DFT results

At the r2SCAN meta-GGA level, Cs2AuBi (space group Cmcm) (temperature: 600, doping: 19) shows an electron conductivity effective mass at 600 K and a carrier concentration of 10¹⁹ cm⁻³ of 0.70 m_e, an n-type complexity factor Nv*K* at 600 K and n = 10¹⁹ cm⁻³ of 2.3, an n-type PF_max (best axis, 600 K, τ = 10 fs) of 45.8 μW/(cm K²), a transport effective mass at a hole density of 10¹⁹ cm⁻³ and 600 K of 2.81 m_e, a Nv*K* (p-type, 10¹⁹ cm⁻³, 600 K) of 0.90 and a best-axis power factor S²σ at optimal hole doping at 600 K for a relaxation time of 10 fs of 48.6 μW/(cm K²).